DFT results

HSE06 predicts that tetragonal CsKH$_2$Cl$_4$ (space group I422) has a volume of 28.3 Å³/atom.